First-principles data

When hafnium-site yttrium paired with hafnium-site tungsten in monoclinic hafnium dioxide (charge 0, spin 1/2, about C1 symmetry, nucleus: W with 7 O at 1.92 to 2.22 Å, part of the defect and with the most spin) is calculated with PBEsol on HSE06 geometries, the ∫(ρ↑ − ρ↓) dV over the atom's Voronoi cell is 0.684 electrons.
When W on Ga's site in zinc-blende GaAs [F-43m] (charge 0, spin 1/2, about D2d symmetry, nucleus: Ga with 4 As at 2.45 to 2.47 Å, 4.02 Å from the atom with the most spin, mean of 8 alike) is calculated with DD-PBE0 on HSE06 geometries (remark: the ground state is unsure), the ∫(ρ↑ − ρ↓) dV over the atom's Voronoi cell is 0.004 electrons.